First-principles data

r²SCAN gives a Si vacancy with 3 added H atoms near the HfSiO4/Si(001) interface (3.1 Å deep in Si, interface 1, top HfSiO4/Si(001) interface) (remark: one site in one model; the same calculation in HSE06 missed its lab check) a Fermi energy relative to the Si VBM at which charge states +1 and 0 are equally stable of 0.07 eV and a Fermi energy relative to the Si VBM at which charge states 0 and -1 are equally stable of 0.73 eV. TASK predicts that a regular Si-Si bond with added 2 Cl near the interface of nitrided SiO2 on Si(001) (1.2 Å into the Si from interface 1) (remark: one site in one model; a metastable level in HSE06; the passivant doesn't stay bonded at the defect; the same calculation in HSE06 missed its lab check) has a Fermi energy relative to the Si VBM at which charge states -1 and -2 are equally stable of 0.45 eV.